Simulation summary

With r2SCAN+rVV10, we obtain for Sr2ScHfAs4 [P2/m] a DOS(EF) (with SOC) of 0.31 per eV per atom.
Calculations on Sr2PdAu7 [P-4m2] with r²SCAN yield a DOS(EF) (with SOC) of 0.21 per eV per atom.
Calculations on Y2Au2Ga3 [C2/m] with r²SCAN yield a DOS(EF) (with SOC) of 0.30 per eV per atom.
With r2SCAN+rVV10, we obtain for K2LaPaS4 [P2/m] a DOS(EF) (with SOC) of 0.46 per eV per atom.
Calculations on BaMg3Ir [Pm-3m] with r²SCAN yield a DOS(EF) (with SOC) of 0.53 per eV per atom.
With r²SCAN, we obtain for KAcRhO3 [C2/m] a DOS(EF) (with SOC) of 0.16 per eV per atom.
Calculations on Ba5Pt2Ag [I4/mcm] with r²SCAN yield a DOS(EF) (with SOC) of 0.67 per eV per atom.
With r²SCAN, we obtain for LaNiSb [I41md] a DOS(EF) (with SOC) of 0.55 per eV per atom.
Calculations on Y2Rh4SnGe3 [P-4m2] with r²SCAN yield a DOS(EF) (with SOC) of 0.50 per eV per atom.
With r²SCAN, we obtain for Sr3In2Sn9 [Immm] a DOS(EF) (with SOC) of 0.44 per eV per atom.
Calculations on ZrIrCu4 [F-43m] with r²SCAN yield a DOS(EF) (with SOC) of 0.82 per eV per atom and a cohesive energy per atom with spin-orbit coupling (SOC) of 4.89 eV per atom.
Calculations on HfNi6Al [P4/mmm] with r²SCAN yield a DOS(EF) (with SOC) of 0.52 per eV per atom and a cohesive energy per atom with spin-orbit coupling (SOC) of 5.08 eV per atom.